Simulation summary

- α-cristobalite SiO2(101) with 4.9 single silanols per nm², Si atom (in C5H13O2Si; bonded to 2 O and C, and to O of the surface) of the adsorbed product of the step O-H* + Si(nPr)(OMe)3 → O-Si(nPr)(OMe)2* + MeOH, coverage 0.61 per nm²: r²SCAN ΔSCF on r²SCAN+rVV10 geometries (remark: its lab check passed, but had no case like this; the product may have lower forms) Si 2p3/2 core-electron binding energy (CEBE) from the adsorbate-free substrate's vacuum level on a scale anchored to one measured line 107.95 eV, XPS chemical shift of Si 2p3/2 from the substrate component -0.70 eV, initial-state term of ΔEB(Si 2p3/2) relative to the substrate line -0.56 eV, Si 2p3/2 final-state shift vs. the substrate line -0.14 eV
- adsorbate-free Si(100) with buckled Si-Si dimers in a p(2×2) arrangement, surface Si atom (bonded to H and 3 Si; 0.3 Å below the adsorbate-free surface's top heavy atom) beside reacted HF (split into F (on Si) and H (on Si)), coverage 0.85 per nm²: r²SCAN ΔSCF on r²SCAN+rVV10 geometries (remark: other products may be lower) Si 2p3/2 core-electron binding energy (CEBE) from the adsorbate-free substrate's vacuum level on a scale anchored to one measured line 104.31 eV, XPS chemical shift of Si 2p3/2 from the substrate component 0.07 eV, initial-state term of ΔEB(Si 2p3/2) relative to the substrate line -0.21 eV, Si 2p3/2 final-state shift vs. the substrate line 0.28 eV